First-principles data

[r2SCAN] Mg at the [1-10]-tilt Σ3 (112) coherent twin boundary in body-centered cubic W, dopant on W site, 2.71 dopant atoms/nm²: shortest Mg-W distance = 2.73 Å, Bader charge of the Mg solute = 1.58 e, expansion normal to the boundary, relative to the clean one = 0.00 Å